Formula  Space group  Case  Functional  Remark  Energy of substitution [eV]
SnCuNi2  Amm2  germanium-on-tin substitution (site 1 of 2), 1 in every 8 substituted  PET-MAD-S 1.6 (machine-learned potential)  -  -0.1
InGa2As2Sb  Cm  Si substituting for Ga, under -1% of biaxial strain in the (001) plane (on the ordered crystal's own axes), 1 in 10  r2SCAN meta-GGA  doubtful  1.3
TiP-type ZrAs  P63/mmc  silicon-on-arsenic substitution (site 2 of 2), 1 in every 16 substituted  PET-OMAD-S (machine-learned potential)  -  1.1
TiZrSr2O6  I4/m  bismuth-on-zirconium substitution, 1 in every 4 substituted  DFT (PBE)  doubtful: it includes the strain energy of another functional's geometry  8.6